Relaxed structures from a DFT study of interstitial Si at the perfect screw dislocation in Si (Fd-3m)

They can include metastable forms and reference structures, such as a clean host or a free molecule. Learned potentials proposed many of the starting structures, and made any amorphous part.

The defect in the dipole's cell (Si577), relaxed in r2SCAN:
577
Lattice="20.3435 -18.8596 1.9249 19.8426 18.8596 -1.9245 0 0 15.3992" pbc="T T T"
Si 28.888 9.819 -0.956
Si 13.284 8.965 -0.7
Si 26.649 9.093 -0.725
Si 13.279 6.609 -0.629
Si 15.504 9.77 -0.556
Si 24.408 13.015 -0.577
Si 17.761 5.876 -0.459
Si 24.429 5.937 -0.519
Si 19.97 9.041 -0.492
Si 22.191 9.848 -0.533
Si 15.504 12.127 -0.528
Si 22.186 12.206 -0.484
Si 19.978 6.685 -0.447
Si 17.722 12.931 -0.448
Si 22.229 2.769 -0.283
Si 17.789 3.522 -0.315
Si 17.707 15.286 -0.317
Si 19.916 16.104 -0.293
Si 15.736 0.362 -0.025
Si 22.239 0.418 -0.016
Si 39.084 0.388 -0.003
Si 19.859 18.456 -0.049
Si 13.571 -0.454 0.051
Si 26.648 -0.384 0.052
Si 5.596 0.441 0.078
Si 28.761 0.543 0.315
Si 24.638 -3.512 0.402
Si 13.504 -2.812 0.361
Si 5.485 2.784 0.357
Si 34.532 3.474 0.386
Si 26.861 -2.711 0.543
Si 32.314 2.653 0.511
Si 11.319 -3.701 0.644
Si 7.717 3.506 0.608
Si 11.306 -6.02 0.718
Si 7.71 5.879 0.704
Si 29.15 -6.685 0.843
Si 30.012 6.675 0.843
Si 30.02 9.033 0.919
Si 9.054 -6.683 1.043
Si 9.926 9.008 0.973
Si 9.925 6.646 1.052
Si 31.383 -5.96 1.17
Si 31.394 -3.61 1.236
Si 27.753 3.686 1.234
Si 27.76 6.009 1.169
Si 12.166 9.74 1.192
Si 25.536 9.871 1.24
Si 14.408 5.843 1.344
Si 25.539 12.229 1.301
Si 6.762 -2.664 1.378
Si 12.204 2.676 1.352
Si 16.63 6.645 1.441
Si 23.314 6.716 1.414
Si 16.624 9.001 1.389
Si 23.313 9.073 1.377
Si 18.844 9.806 1.433
Si 14.385 12.901 1.39
Si 4.542 -3.483 1.498
Si 33.604 -2.816 1.517
Si 25.568 2.795 1.539
Si 14.425 3.485 1.494
Si 21.097 5.909 1.489
Si 18.836 12.161 1.475
Si 21.054 12.968 1.466
Si 10.286 -0.549 1.604
Si 18.91 2.736 1.646
Si 21.12 3.553 1.626
Si 21.027 15.322 1.607
Si 33.578 -0.464 1.804
Si 23.335 -0.382 1.941
Si 2.203 0.416 1.905
Si 12.406 0.353 1.886
Si 18.97 0.387 1.927
Si 25.502 0.437 1.885
Si 35.772 0.359 1.901
Si 16.769 -0.433 1.967
Si 6.674 -0.339 2.027
Si 19.165 -16.121 2.174
Si 21.374 -15.304 2.198
Si 21.277 -3.541 2.215
Si 16.829 -2.786 2.191
Si 21.349 -12.95 2.331
Si 19.088 -6.701 2.341
Si 14.618 -3.59 2.293
Si 23.488 -2.726 2.264
Si 35.673 2.703 2.254
Si 4.362 3.574 2.284
Si 16.884 -12.219 2.371
Si 23.567 -12.149 2.408
Si 16.875 -9.861 2.423
Si 23.566 -9.792 2.441
Si 19.097 -9.057 2.382
Si 14.631 -5.945 2.422
Si 21.307 -5.895 2.353
Si 14.661 -13.023 2.461
Si 25.791 -6.633 2.516
Si 10.155 -2.772 2.512
Si 31.161 3.495 2.545
Si 12.413 -9.089 2.621
Si 25.786 -8.988 2.579
Si 12.416 -6.741 2.63
Si 28.043 -3.504 2.576
Si 28.029 -5.871 2.703
Si 8.812 2.865 2.656
Si 31.154 5.859 2.692
Si 28.799 0.574 2.796
Si 8.709 0.56 2.932
Si 28.891 9.835 2.898
Si 7.933 -5.862 3.035
Si 11.058 5.845 3.046
Si 32.52 -6.775 3.106
Si 30.282 -2.834 3.138
Si 28.916 2.88 3.073
Si 26.649 6.744 3.141
Si 26.655 9.094 3.137
Si 7.946 -3.495 3.154
Si 11.06 3.479 3.185
Si 13.284 6.625 3.232
Si 13.28 8.983 3.166
Si 24.435 5.938 3.331
Si 15.503 9.776 3.3
Si 22.188 9.841 3.318
Si 15.497 12.132 3.331
Si 24.406 13.003 3.268
Si 34.718 -3.604 3.441
Si 17.754 5.87 3.392
Si 19.972 6.679 3.404
Si 19.967 9.035 3.358
Si 22.184 12.198 3.365
Si 17.715 12.938 3.409
Si 36.929 -2.791 3.548
Si 3.393 -2.718 3.484
Si 15.563 2.698 3.478
Si 17.778 3.513 3.533
Si 24.453 3.582 3.459
Si 17.687 15.294 3.543
Si 22.244 2.771 3.569
Si 19.9 16.106 3.566
Si 3.24 -0.378 3.823
Si 36.904 -0.438 3.787
Si 26.785 -0.335 3.751
Si 15.601 0.356 3.84
Si 32.571 0.366 3.795
Si 39.101 0.383 3.837
Si 19.832 18.456 3.838
Si 30.474 -0.601 3.909
Si 13.377 -0.46 3.936
Si 20.103 -0.402 3.872
Si 5.405 0.435 3.9
Si 22.293 0.422 3.85
Si 22.496 -16.094 4.099
Si 18.042 -15.342 4.133
Si 17.952 -3.57 4.13
Si 20.163 -2.755 4.111
Si 24.643 -3.487 4.245
Si 13.49 -2.804 4.211
Si 5.472 2.794 4.21
Si 34.537 3.491 4.239
Si 18.012 -12.986 4.274
Si 24.687 -12.933 4.336
Si 20.231 -12.178 4.266
Si 20.223 -9.821 4.308
Si 15.756 -6.725 4.334
Si 22.441 -6.658 4.302
Si 17.975 -5.924 4.26
Si 13.542 -12.237 4.431
Si 15.759 -9.082 4.364
Si 22.445 -9.017 4.352
Si 24.664 -5.851 4.398
Si 26.866 -2.668 4.362
Si 32.32 2.682 4.361
Si 26.91 -12.153 4.507
Si 13.54 -9.885 4.499
Si 26.91 -9.799 4.52
Si 11.258 -3.525 4.459
Si 7.657 3.683 4.495
Si 11.265 -5.899 4.554
Si 7.668 6.002 4.57
Si 29.145 -6.69 4.695
Si 30.019 6.668 4.68
Si 29.139 -9.048 4.766
Si 9.927 9.023 4.824
Si 30.02 9.027 4.762
Si 9.05 -6.663 4.901
Si 9.921 6.665 4.896
Si 31.401 -6.034 5.004
Si 27.79 5.937 5.014
Si 31.407 -3.716 5.06
Si 27.794 3.583 5.076
Si 12.158 9.768 5.062
Si 25.53 9.873 5.091
Si 6.772 -2.696 5.2
Si 12.213 2.646 5.23
Si 14.408 5.828 5.197
Si 16.625 8.998 5.239
Si 23.311 9.067 5.227
Si 25.53 12.227 5.156
Si 14.374 12.912 5.248
Si 4.55 -3.501 5.34
Si 21.096 5.907 5.337
Si 16.629 6.639 5.293
Si 23.314 6.71 5.263
Si 18.846 9.805 5.283
Si 18.841 12.162 5.322
Si 21.061 12.972 5.314
Si 33.591 -2.82 5.361
Si 25.586 2.799 5.385
Si 14.432 3.466 5.351
Si 8.69 0.53 5.454
Si 18.908 2.736 5.49
Si 21.119 3.552 5.471
Si 21.038 15.328 5.45
Si 33.673 -0.46 5.665
Si 6.571 -0.372 5.733
Si 18.974 0.385 5.745
Si 25.695 0.454 5.685
Si 16.783 -0.435 5.765
Si 23.468 -0.367 5.781
Si 2.195 0.413 5.81
Si 35.836 0.357 5.758
Si 12.298 0.322 5.881
Si 19.168 -16.126 6.023
Si 21.378 -15.314 6.047
Si 16.827 -2.785 6.031
Si 14.616 -3.593 6.137
Si 21.295 -3.528 6.067
Si 23.513 -2.713 6.117
Si 35.675 2.696 6.101
Si 4.356 3.572 6.141
Si 21.354 -12.958 6.181
Si 16.888 -12.209 6.223
Si 19.102 -9.049 6.234
Si 19.097 -6.692 6.194
Si 21.317 -5.885 6.205
Si 14.667 -13.011 6.318
Si 23.572 -12.156 6.258
Si 16.881 -9.852 6.275
Si 23.565 -9.799 6.291
Si 14.633 -5.947 6.262
Si 30.407 -0.612 6.309
Si 12.409 -9.084 6.442
Si 25.792 -9.018 6.423
Si 12.409 -6.728 6.431
Si 25.787 -6.656 6.361
Si 28.007 -3.506 6.397
Si 8.821 2.753 6.362
Si 31.157 3.51 6.399
Si 10.164 -2.883 6.506
Si 31.146 5.872 6.543
Si 28.01 -5.872 6.551
Si 28.889 9.816 6.745
Si 10.265 -0.578 6.784
Si 7.917 -5.862 6.894
Si 30.241 -2.865 6.886
Si 11.041 5.844 6.887
Si 32.5 -6.739 6.992
Si 7.916 -3.497 7.033
Si 28.924 2.872 6.987
Si 11.029 3.476 7.006
Si 26.652 6.726 6.967
Si 13.282 8.965 7.008
Si 26.655 9.075 6.972
Si 13.278 6.609 7.075
Si 15.501 9.773 7.146
Si 24.411 13.011 7.125
Si 17.763 5.875 7.242
Si 24.438 5.927 7.177
Si 19.972 9.039 7.208
Si 22.193 9.845 7.168
Si 15.5 12.131 7.175
Si 22.189 12.203 7.216
Si 34.688 -3.592 7.3
Si 3.412 -2.718 7.325
Si 15.581 2.702 7.336
Si 24.454 3.571 7.309
Si 19.98 6.683 7.254
Si 17.718 12.934 7.253
Si 36.903 -2.786 7.412
Si 22.242 2.767 7.411
Si 17.791 3.521 7.385
Si 17.696 15.289 7.381
Si 19.908 16.105 7.406
Si 32.341 0.306 7.493
Si 28.865 0.592 7.464
Si 3.372 -0.376 7.681
Si 20.092 -0.403 7.7
Si 26.717 -0.377 7.737
Si 36.85 -0.437 7.688
Si 15.735 0.361 7.676
Si 22.303 0.416 7.661
Si 39.046 0.382 7.713
Si 19.846 18.456 7.653
Si 13.57 -0.455 7.751
Si 5.597 0.441 7.781
Si 22.487 -16.093 7.962
Si 18.041 -15.341 7.981
Si 17.948 -3.564 7.977
Si 20.161 -2.753 7.956
Si 18.012 -12.987 8.122
Si 20.23 -12.18 8.113
Si 17.969 -5.919 8.108
Si 24.648 -3.504 8.097
Si 13.504 -2.813 8.062
Si 5.486 2.785 8.058
Si 34.509 3.459 8.079
Si 24.688 -12.932 8.196
Si 20.223 -9.825 8.157
Si 15.755 -9.078 8.215
Si 22.444 -9.02 8.201
Si 15.749 -6.722 8.184
Si 22.441 -6.663 8.153
Si 24.664 -5.864 8.247
Si 26.879 -2.706 8.243
Si 32.285 2.628 8.188
Si 13.533 -12.219 8.281
Si 13.528 -9.857 8.347
Si 11.319 -3.702 8.345
Si 7.718 3.508 8.308
Si 26.903 -12.132 8.406
Si 26.906 -9.782 8.398
Si 11.306 -6.021 8.419
Si 7.71 5.882 8.404
Si 29.135 -6.675 8.549
Si 30.016 6.665 8.542
Si 29.14 -9.037 8.619
Si 30.02 9.026 8.62
Si 9.054 -6.685 8.744
Si 9.924 9.014 8.67
Si 9.925 6.651 8.75
Si 31.356 -5.914 8.868
Si 31.321 -3.546 8.946
Si 27.757 3.646 8.936
Si 27.77 5.978 8.871
Si 12.158 9.762 8.888
Si 25.542 9.855 8.94
Si 14.41 5.841 9.044
Si 25.543 12.218 9.001
Si 6.764 -2.665 9.078
Si 12.204 2.676 9.051
Si 16.631 6.644 9.14
Si 23.321 6.708 9.111
Si 16.625 9.001 9.087
Si 23.317 9.066 9.076
Si 18.845 9.805 9.131
Si 14.375 12.916 9.086
Si 4.545 -3.486 9.198
Si 33.549 -2.811 9.229
Si 25.568 2.789 9.243
Si 14.425 3.483 9.193
Si 21.102 5.904 9.186
Si 18.838 12.161 9.171
Si 21.056 12.968 9.163
Si 10.286 -0.551 9.304
Si 18.916 2.734 9.343
Si 21.127 3.547 9.322
Si 21.029 15.322 9.3
Si 29.204 -0.684 9.364
Si 33.387 -0.466 9.495
Si 23.384 -0.378 9.634
Si 35.641 0.349 9.607
Si 2.194 0.417 9.605
Si 12.405 0.352 9.585
Si 18.986 0.384 9.612
Si 25.571 0.44 9.598
Si 16.781 -0.434 9.659
Si 6.679 -0.34 9.726
Si 19.153 -16.125 9.879
Si 21.365 -15.308 9.901
Si 21.285 -3.538 9.915
Si 16.832 -2.786 9.889
Si 21.345 -12.954 10.032
Si 19.089 -6.702 10.04
Si 14.62 -3.591 9.992
Si 23.499 -2.725 9.963
Si 35.638 2.695 9.957
Si 4.36 3.575 9.984
Si 16.875 -12.226 10.07
Si 23.564 -12.15 10.108
Si 16.872 -9.866 10.123
Si 23.565 -9.792 10.142
Si 19.095 -9.059 10.081
Si 14.631 -5.946 10.121
Si 21.309 -5.894 10.053
Si 14.649 -13.033 10.159
Si 25.79 -6.629 10.22
Si 10.154 -2.774 10.212
Si 12.412 -9.092 10.321
Si 25.784 -8.985 10.279
Si 12.416 -6.744 10.33
Si 28.033 -3.492 10.269
Si 31.153 3.465 10.254
Si 28.027 -5.866 10.424
Si 8.814 2.867 10.355
Si 31.143 5.835 10.394
Si 8.712 0.561 10.632
Si 28.891 9.827 10.6
Si 7.934 -5.866 10.736
Si 11.059 5.847 10.742
Si 32.504 -6.745 10.797
Si 30.199 -2.6 10.816
Si 28.899 2.904 10.82
Si 26.66 9.074 10.839
Si 7.946 -3.498 10.854
Si 11.062 3.481 10.883
Si 13.284 6.629 10.927
Si 26.659 6.716 10.851
Si 13.279 8.989 10.856
Si 24.437 5.931 11.033
Si 15.503 9.78 10.994
Si 22.19 9.839 11.014
Si 15.498 12.137 11.02
Si 24.407 13.002 10.964
Si 34.706 -3.586 11.139
Si 17.756 5.868 11.088
Si 19.975 6.677 11.1
Si 19.969 9.033 11.055
Si 22.186 12.196 11.062
Si 17.717 12.94 11.101
Si 36.919 -2.786 11.245
Si 3.395 -2.717 11.179
Si 28.661 0.637 11.162
Si 15.564 2.696 11.176
Si 17.78 3.511 11.229
Si 24.452 3.575 11.167
Si 17.697 15.296 11.23
Si 22.242 2.766 11.269
Si 19.907 16.108 11.257
Si 3.245 -0.377 11.515
Si 36.854 -0.432 11.471
Si 15.606 0.354 11.533
Si 22.296 0.415 11.536
Si 39.067 0.383 11.526
Si 19.836 18.458 11.515
Si 13.381 -0.461 11.633
Si 20.104 -0.405 11.561
Si 26.624 -0.369 11.605
Si 5.409 0.437 11.596
Si 32.447 0.363 11.585
Si 22.493 -16.093 11.799
Si 18.018 -15.353 11.833
Si 17.951 -3.572 11.829
Si 20.162 -2.757 11.809
Si 13.49 -2.805 11.91
Si 5.474 2.795 11.908
Si 34.517 3.487 11.947
Si 17.999 -12.995 11.974
Si 24.688 -12.931 12.035
Si 20.221 -12.186 11.966
Si 20.216 -9.828 12.008
Si 15.753 -6.73 12.033
Si 22.432 -6.666 12.004
Si 17.972 -5.927 11.958
Si 24.632 -3.502 11.955
Si 13.532 -12.25 12.133
Si 15.754 -9.088 12.064
Si 22.439 -9.024 12.052
Si 24.654 -5.862 12.102
Si 26.856 -2.702 12.084
Si 32.297 2.685 12.095
Si 26.911 -12.149 12.207
Si 13.535 -9.895 12.199
Si 26.914 -9.793 12.22
Si 11.258 -3.527 12.159
Si 30.363 -0.492 12.182
Si 7.659 3.684 12.194
Si 11.265 -5.902 12.255
Si 7.671 6.003 12.269
Si 29.157 -6.687 12.397
Si 30.011 6.65 12.39
Si 29.146 -9.045 12.468
Si 9.932 9.021 12.521
Si 30.018 9.014 12.464
Si 9.05 -6.669 12.602
Si 9.924 6.664 12.595
Si 31.397 -5.977 12.69
Si 31.414 -3.637 12.716
Si 12.162 9.775 12.75
Si 27.787 3.563 12.846
Si 27.782 5.922 12.752
Si 25.529 9.874 12.786
Si 6.772 -2.696 12.897
Si 12.214 2.647 12.928
Si 14.409 5.829 12.892
Si 16.625 8.999 12.934
Si 23.31 9.069 12.926
Si 25.529 12.228 12.852
Si 14.385 12.914 12.941
Si 4.55 -3.501 13.036
Si 14.434 3.467 13.047
Si 21.095 5.907 13.035
Si 16.63 6.64 12.989
Si 23.312 6.712 12.961
Si 18.847 9.806 12.979
Si 18.842 12.163 13.017
Si 21.061 12.973 13.01
Si 33.604 -2.802 13.075
Si 25.565 2.787 13.103
Si 21.04 15.329 13.146
Si 8.692 0.531 13.152
Si 18.905 2.735 13.189
Si 21.116 3.551 13.17
Si 6.572 -0.372 13.43
Si 33.665 -0.444 13.389
Si 18.97 0.384 13.436
Si 16.78 -0.436 13.46
Si 23.376 -0.379 13.515
Si 2.199 0.416 13.496
Si 25.561 0.445 13.487
Si 35.831 0.364 13.465
Si 12.302 0.322 13.578
Si 19.159 -16.127 13.719
Si 21.372 -15.316 13.744
Si 16.825 -2.787 13.729
Si 14.614 -3.596 13.836
Si 21.281 -3.538 13.77
Si 23.494 -2.724 13.824
Si 35.678 2.704 13.801
Si 4.358 3.572 13.837
Si 21.351 -12.96 13.878
Si 16.88 -12.214 13.924
Si 19.096 -9.054 13.934
Si 19.088 -6.699 13.894
Si 21.307 -5.893 13.905
Si 14.659 -13.016 14.022
Si 23.57 -12.158 13.957
Si 16.875 -9.858 13.975
Si 23.564 -9.802 13.99
Si 14.63 -5.951 13.961
Si 12.405 -9.091 14.143
Si 25.792 -9.022 14.123
Si 12.407 -6.734 14.131
Si 25.786 -6.66 14.063
Si 28.018 -3.521 14.118
Si 8.822 2.753 14.061
Si 31.121 3.475 14.133
Si 10.163 -2.883 14.205
Si 28.015 -5.884 14.252
Si 31.132 5.846 14.254
Si 10.267 -0.578 14.482
Si 7.916 -5.862 14.593
Si 30.28 -2.94 14.629
Si 30.423 -0.627 14.586
Si 11.043 5.843 14.586
Si 32.507 -6.729 14.669
Si 7.915 -3.497 14.732
Si 11.03 3.476 14.706
Si 26.638 6.75 14.673
Si 28.909 2.754 14.76
Si 34.726 -3.592 14.99
Si 3.413 -2.717 15.021
Si 15.58 2.703 15.035
Si 24.44 3.582 15.015
Si 36.934 -2.786 15.104
Si 32.46 0.323 15.314
Si 3.371 -0.375 15.374
Si 20.048 -0.405 15.411
Si 36.904 -0.436 15.363
Si 22.489 -16.091 15.656
Si 18.043 -15.338 15.68
Si 17.939 -3.568 15.677
Si 20.149 -2.757 15.658
Si 18.013 -12.985 15.821
Si 20.231 -12.18 15.811
Si 17.962 -5.924 15.809
Si 24.689 -12.932 15.894
Si 20.222 -9.825 15.856
Si 15.749 -9.084 15.915
Si 22.443 -9.023 15.899
Si 15.743 -6.727 15.885
Si 22.435 -6.667 15.852
Si 24.658 -5.87 15.945
Si 13.522 -12.233 15.986
Si 13.521 -9.868 16.048
Si 26.904 -12.134 16.105
Si 26.908 -9.785 16.098
Si 29.145 -9.046 16.318
